Calculated properties

Formula  Case  Functional  Remark  Result
HCl attack on a Hf(OH)2F-OHf(OH)3 cluster representing HfO2 with Hf–O bond rupture in aqueous medium  via initial addition of the incoming ligand to the metal, 1 M etchant as a preformed complex, 3 added explicit waters  r2SCAN-D4/SMD//B3LYP-D4  this method missed its lab check; includes the metal's uptake of water; the metal may hold too few waters; forms with a further bridge, which can be much lower, were left out  Gibbs free energy of the reactant complex relative to the separated reactants at 25 °C -110.7 kJ mol⁻¹; relative Gibbs energy of TS1 (Hf-Cl formation, 25 °C, separated reactants taken as zero) -95.5 kJ mol⁻¹; intermediate free energy referenced to the free reactants (bond not yet broken, entering group other than water bonded to the metal, 25 °C) -136.6 kJ mol⁻¹; free energy of the second transition state (Hf–O bond breaking) relative to the isolated reactants at 25 °C -85.6 kJ mol⁻¹; relative Gibbs energy of the post-reaction complex (25 °C, separated reactants as zero) -93.6 kJ mol⁻¹
aqueous cleavage of the Si-B bond of Si(OH)3-BH3⁻ (a cluster model of boron-doped silicon) by HF2⁻  extra explicit H2O: 3, etchant: 1 mol/L, pathway: direct, no adduct  ωB97M-V/SMD//B3LYP-D4  this method missed its lab check; continuum solvation is poor at so high a charge  Gibbs free energy of the reactant complex relative to the separated reactants at 25 °C 20.7 kJ mol⁻¹; G_rel of the first TS (H transfer) at 25 °C, referenced to the free reactants 106.3 kJ mol⁻¹; ΔG (separated reactants → intermediate, bond uncleaved, T = 25 °C) 40.8 kJ mol⁻¹; Gibbs energy of the second transition state relative to the separated reactants (Si-F forms and Si-B breaks, 25 °C) 73.0 kJ/mol; relative Gibbs energy of the post-reaction complex (25 °C, separated reactants as zero) -97.3 kJ mol⁻¹
the aqueous cleavage of the Sn-O bond of Sn(OH)3-OGa(OH)2(H2O) (a cluster model of an oxide of In, Ga, Zn or Sn, such as IGZO or ITO) by OH⁻  3 further explicit waters, etchant at 1 mol/L, hydrolysis  ωB97M-V/C-PCM//B3LYP-D4  this method missed its lab check; includes the metal's uptake of water; the metal may hold too few waters; forms with a further bridge, which can be much lower, were left out  Gibbs free energy of the reactant complex relative to the separated reactants at 25 °C -141.4 kJ mol⁻¹; relative Gibbs free energy of the Sn–O cleavage TS at 25 °C (separated reactants = 0) -94.4 kJ mol⁻¹; relative Gibbs energy of the post-reaction complex (25 °C, separated reactants as zero) -118.6 kJ mol⁻¹
the aqueous cleavage of the Zn-O bond of Zn(OH)(H2O)2-OGa(OH)2(H2O) (a cluster model of an oxide of In, Ga, Zn or Sn, such as IGZO or ITO) by HF  3 further explicit waters, etchant at 1 mol/L, a path on which the metal first binds the new group  LC-ωPBE-D3(BJ)/SMD//B3LYP-D4  this method missed its lab check; includes the metal's uptake of water; the metal may hold too few waters; forms with a further bridge, which can be much lower, were left out  Gibbs free energy of the reactant complex relative to the separated reactants at 25 °C -24.5 kJ mol⁻¹; relative Gibbs energy of TS1 (Zn-F formation, 25 °C, separated reactants taken as zero) -8.1 kJ mol⁻¹; intermediate free energy referenced to the free reactants (bond not yet broken, entering group other than water bonded to the metal, 25 °C) -30.2 kJ mol⁻¹; free energy of the second transition state (Zn–O bond breaking) relative to the isolated reactants at 25 °C -2.2 kJ mol⁻¹; relative Gibbs energy of the post-reaction complex (25 °C, separated reactants as zero) -24.4 kJ mol⁻¹